Crystal & Space group & Case & Theory & Hole mass (harmonic mean over directions) [m_e] \\
\hline
MoWSSe$_3$ & P3m1, no. 156 & 1 + 1 superlattice & GFN1-xTB (tight binding) & 0.704 \\